DFT results

vacant O site in amorphous In–Al–Zn oxide (In:Al:Zn = 3:1:2), averaged across sites, EF at the CBM, relative to half the O2 energy by HSE06 hybrid DFT (remark: a learned potential made the glass; not checked against measurements; some of its traps are shallow in r2SCAN, and may ionise in a larger cell) → charged-state formation energy (q = 0) 3.58 eV
O_i point defect near the interface of a-SiO2 on a-InGaZnO4, 1.8 Å into the amorphous SiO2 from interface 1, bonded to 2 Si at charge +2, bonded to 2 Si at charge -2, Fermi level at the VBM of amorphous InGaZnO4, against O2 molecules by HISS (remark: one site in one model; not checked against measurements) → ΔHf (q = 0) 1.56 eV, ΔHf (q = -1) 4.33 eV, ΔHf (q = -2) 7.04 eV
N vacancy near the interface of SiO2 on the polar faces of Al0.25Ga0.75N, 3.9 Å into the Al0.25Ga0.75N from interface 1, the metal face, (0001), of Al0.25Ga0.75N against SiO2, at a site bonded to 2 Al + 2 Ga, Fermi level at the VBM of Al0.25Ga0.75N, against N2 molecules by r2SCAN meta-GGA (remark: one site in one model; includes a wider rearrangement of the stack; not converged with the cell's size; an unsure charge correction; not checked against measurements) → ΔHf (q = +3) 2.24 eV
CHOH(ads) on Ir(211) with an initial EtCp coverage of 1.6 per nm², A = 1.82 nm² by rev-vdW-DF2 (remark: this method missed its lab check on clean surfaces) → formation energy w.r.t. CH4(g) + H2O(g) + H2(g) 0.42 eV
CF on the (0001) surface of ruthenium precovered with 5.9 iodine atoms per nm², A = 1.02 nm² by r2SCAN+rVV10//rev-vdW-DF2 (remark: the same calculation in rev-vdW-DF2 missed its lab check on clean surfaces) → formation energy w.r.t. CH4(g) + HF(g) + H2(g) 1.60 eV, adsorption energy difference from the bare surface (positive if weaker) 0.48 eV
Zr_Si defect near the orthorhombic Hf0.5Zr0.5O2(100)/amorphous SiO2 interface, 2.0 Å into the amorphous SiO2 from interface 1, at a site bonded to 4 O, Fermi level at the VBM of orthorhombic Hf0.5Zr0.5O2, against hcp Zr and Si by r2SCAN meta-GGA (remark: one site in one model; not checked against measurements) → ΔHf (q = 0) -1.13 eV
SiHI2 on Si-terminated NbSi2(10-12) with 3.9 preadsorbed N(CH3)2 per nm², A = 1.53 nm² by r2SCAN+rVV10//rev-vdW-DF2 (remark: the same calculation in rev-vdW-DF2 missed its lab check on clean surfaces; the surface itself rearranges; a bond is so stretched that an adsorbate may be little more than its pieces; the layer rearranges into a higher form than its reference, and a lower one may exist; an adsorbed state may be short-lived) → formation energy w.r.t. HI(g) + SiH4(g) + H2(g) -2.07 eV, adsorption energy difference from the bare surface (positive if weaker) 0.55 eV
Si vacancy near the SiO2/relaxed Si0.5Ge0.5(001) interface, in Si0.5Ge0.5, 3.3 Å off interface 2, site with 2 Ge and 2 Si bonds, EF − E_VBM(Si0.5Ge0.5) = 0, Si as reservoir by HISS (remark: one site in one model; a nearby site is lower; a lower state of another sort isn't counted; not checked against measurements) → ΔHf (q = -1) 4.39 eV, ΔHf (q = -2) 5.54 eV
interstitial H near the Ge(001)/Al2O3 interface, 3.9 Å into the Ge from interface 1, the upper (001) face of Ge against Al2O3, bonded to 2 Ge at charge +1, bonded to 1 Ge at charge -1, Fermi level at the VBM of Ge, against H2 molecules by r2SCAN meta-GGA (remark: one site in one model; not checked against measurements) → ΔHf (q = +1) 1.30 eV, ΔHf (q = 0) 1.46 eV, ΔHf (q = -1) 1.58 eV
SiH3SiH2 adsorbed on the CH2CHCH2-precovered (3.4 nm⁻²), Co/Si-terminated CoSi(100) surface, A = 1.17 nm² by RPBE//rev-vdW-DF2 (remark: the same calculation in rev-vdW-DF2 missed its lab check on clean surfaces; the layer rearranges into a higher form than its reference, and a lower one may exist) → formation energy relative to SiH4(g) and H2(g) 0.30 eV, adsorption energy difference from the bare surface (positive if weaker) 1.80 eV
Ir(CH2CHCH2) adsorbed on the AlCl-precovered (5.9 nm⁻²), Al/Ir-terminated IrAl(110) surface, A = 1.02 nm² by rev-vdW-DF2 (remark: this method missed its lab check on clean surfaces; an adsorbed state may be short-lived) → formation energy w.r.t. Ir(s) + CH4(g) + H2(g) 1.66 eV, adsorption energy difference from the bare surface (positive if weaker) -1.41 eV
a Si vacancy near the interface of nitrided SiO2 on Si(110), 2.7 Å into the Si from interface 1, at a site bonded to 4 Si, Fermi level at the VBM of Si, against Si by HISS (remark: one site in one model; a nearby site is lower; a lower state of another sort isn't counted; not checked against measurements) → ΔHf (q = -2) 6.52 eV
Hf(MeCp)2(CH3) adsorbed on Hf/N-terminated HfN(100) by optB88-vdW//rev-vdW-DF2 (remark: the same calculation in rev-vdW-DF2 missed its lab check) → formation energy w.r.t. Hf(s) + CH4(g) + H2(g) 9.70 eV
O vacancy filled by one H in amorphous Ga-Sn-Zn oxide, Ga:Sn:Zn atomic ratio 1:2:4, site average, EF at the conduction-band edge, referenced to ½O2 and ½H2 by DD-PBE0 (remark: a learned potential made the glass; not checked against measurements; some of its traps are shallow in r2SCAN, and may ionise in a larger cell; at some sites another trap is over 1 eV lower) → charged-state formation energy (q = -1) 3.48 eV
CHC* on tetragonal MoSi2(110) (Mo/Si termination) by r2SCAN+rVV10//rev-vdW-DF2 (remark: the same calculation in rev-vdW-DF2 missed its lab check) → formation energy relative to CH4(g) and H2(g) 2.93 eV
CH(SiH2)CHCHCHCH ring adsorbed on Si/Ti-terminated Ti5Si3(0001) by r2SCAN+rVV10//rev-vdW-DF2 (remark: the same calculation in rev-vdW-DF2 missed its lab check; run without spin, with rev-vdW-DF2's change with spin added; the program warned about an electronic state; some starts fell apart, so it may be short-lived) → formation energy w.r.t. SiH4(g) + CH4(g) + H2(g) 4.00 eV
interstitial O near the interfaces of the Si(001)/SiO2/Hf0.5Zr0.5O2 stack, 0.9 Å into the amorphous SiO2 from interface 1, the upper (001) face of Si against SiO2, bonded to 2 Si at charge +1, bonded to 2 Si at charge -2, Fermi level at the VBM of Si, against O2 molecules by HSE06 hybrid DFT (remark: one site in one model; its rebonding leaves an atom further out short of a bond; the defect moves or rebonds away from this site; not converged with the cell's size; not checked against measurements) → ΔHf (q = +1) -1.23 eV, ΔHf (q = 0) -1.18 eV, ΔHf (q = -1) -0.43 eV
interstitial oxygen in low-density amorphous InGaZnO4 (5.53 g/cm³), site hosting a peroxo group at defect charge 0, one O neighboring Zn at 1.96 Å and In at 2.13 Å, its partner three In at 2.18, 2.24 and 2.33 Å, Fermi level at the bottom of the conduction band, with respect to 1/2 O2 by r2SCAN meta-GGA (remark: a learned potential made the glass; not checked against measurements, and a related check on crystals missed; one site in one model; includes a lasting rearrangement of the glass) → charged-state formation energy (q = -2) -1.10 eV
O_i point defect near the interface of a-ZrO2 on a-Al2O3, depth of 3.2 Å in amorphous ZrO2 from interface 2, 2 O neighbor(s) in charge state +2, 3 Zr neighbor(s) in charge state -2, EF = E_VBM of a-ZrO2, referenced to molecular O2 by r2SCAN meta-GGA (remark: one site in one model; its depth differs with its charge; not checked against measurements) → ΔHf (q = +2) -0.12 eV
an O vacancy near the interface of GeO2 on Ge(001), 1.9 Å into the amorphous GeO2 from interface 1, at a site bonded to 2 Ge, Fermi level at the VBM of Ge, against O2 molecules by HSE06 hybrid DFT (remark: one site in one model; not checked against measurements) → ΔHf (q = 0) 2.78 eV
interstitial O in amorphous In-Ga-Zn oxide (In:Ga:Zn = 3:1:2), mean over sites, Fermi level at the conduction band minimum, against ½O2 by r2SCAN meta-GGA (remark: a learned potential made the glass; not checked against measurements, and a related check on crystals missed) → charged-state formation energy (q = -2) -0.48 eV
SiI2CH3 adsorbed on Si-terminated HfSi(210) (axes b < c < a) by rev-vdW-DF2 (remark: this method missed its lab check) → formation energy (gas-phase reference states: CH4, SiH4, HI, H2) -3.46 eV
adsorbed SiH2I on the Si-terminated (110) surface of Mo3Si at a preadsorbed Si coverage of 8.9 atoms nm⁻², A = 1.35 nm² by rev-vdW-DF2 (remark: this method missed its lab check on clean surfaces) → formation energy w.r.t. SiH4(g) + HI(g) + H2(g) -1.74 eV
Ru(CH3C(O)CHC(CH2)O)(acac)2 adsorbed on Al/Ru-terminated RuAl(110), acac: acetylacetonate by optB88-vdW//rev-vdW-DF2 (remark: the same calculation in rev-vdW-DF2 missed its lab check) → formation energy w.r.t. Ru(s) + CH4(g) + H2O(g) + H2(g) 12.60 eV
near-interface V_Si in the HfO2/SiO2/Si(110) gate stack, SiO2 on the upper Si(110) face, interface 1, 4.4 Å into the Si, site with 4 Si bonds, EF = E_VBM(Si), μ from Si by r2SCAN meta-GGA (remark: one site in one model; not checked against measurements) → ΔHf (q = +2) 4.08 eV, ΔHf (q = -1) 4.09 eV
nitrogen on the oxygen site near the interface of a-Al2O3 on a-InGaZnO4, 0.4 Å into the amorphous Al2O3 from interface 2, at a site bonded to 2 Al + 2 In, Fermi level at the VBM of amorphous InGaZnO4, against N2 molecules and O2 molecules by HSE06 hybrid DFT (remark: one site in one model; includes a wider rearrangement of the stack; not checked against measurements) → ΔHf (q = +2) 1.00 eV, ΔHf (q = +1) 3.14 eV
Ti on Si's site near the interface of pseudomorphic Si0.75Ge0.25 on Si(001), 2.1 Å into the Si0.75Ge0.25 from interface 1, at a site bonded to 4 Si, Fermi level at the VBM of Si0.75Ge0.25, against hcp Ti and Si by HSE06 hybrid DFT (remark: one site in one model; a hybrid's energy for a metal is a doubtful reference; not checked against measurements) → ΔHf (q = 0) 2.10 eV, ΔHf (q = -1) 2.72 eV
SiFCH3_ads on platinum (111) by optB88-vdW//rev-vdW-DF2 (remark: the same calculation in rev-vdW-DF2 missed its lab check) → formation energy (gas-phase reference states: CH4, SiH4, HF, H2) -3.13 eV
an interstitial O2 molecule in amorphous In-Ga-Zn oxide (In:Ga:Zn = 1:4:1), mean over sites beside voids, Fermi level at the conduction band minimum, against O2 gas by r2SCAN meta-GGA (remark: a learned potential made the glass; not checked against measurements, and a related check on crystals missed; without dispersion) → charged-state formation energy (q = 0) 0.78 eV, charged-state formation energy (q = -1) 0.20 eV, charged-state formation energy (q = -2) -0.33 eV
COOH on Rh(211) with 1.7 hfac nm⁻² preadsorbed, 1.78 nm² cell, hfac: hexafluoroacetylacetonate by r2SCAN+rVV10//rev-vdW-DF2 (remark: the same calculation in rev-vdW-DF2 missed its lab check on clean surfaces; the layer has a lower arrangement that the search missed; the search may have missed a lower arrangement of the layer; the slab's lower magnetic state isn't used) → formation energy w.r.t. H2O(g) + CH4(g) + H2(g) 0.80 eV
NH on Al-terminated D0₂₃-ZrAl3(110) by r2SCAN+rVV10//rev-vdW-DF2 (remark: the same calculation in rev-vdW-DF2 missed its lab check) → formation energy relative to NH3(g) and H2(g) -1.08 eV
interstitial H near the interface of Al2O3 on In0.5Ga0.5As(110), 6.0 Å into the amorphous Al2O3 from interface 2, the lower (110) face of In0.5Ga0.5As against Al2O3, bonded to 1 O at charge +1, bonded to 2 Al at charge -1, Fermi level at the VBM of In0.5Ga0.5As, against H2 molecules by HSE06 hybrid DFT (remark: one site in one model; not checked against measurements) → ΔHf (q = +1) 0.12 eV